Computed values

Formula  Case  Functional  Remark  Reacting H-I distance at the transition state [Å]  Reacting Si-O distance at the transition state [Å]  Reacting O-H distance at the transition state [Å]  Reacting Si-I distance at the transition state [Å]
amorphous SiO₂ surface with an OH density of 4.1 nm⁻²  reaction O-H* + SiH2I2 → O-SiH2I* + HI at a full inhibitor layer of (dimethylamino)trimethylsilane (bound by SiMe3(NMe2) + H* → SiC3H9* + C2H7N; 2.8 per nm²), slab cell with a surface area of 1.45 nm²  r2SCAN+rVV10  one patch of a glass that a learned potential made; the slab has a lower form  2.33  1.88  1.00  2.84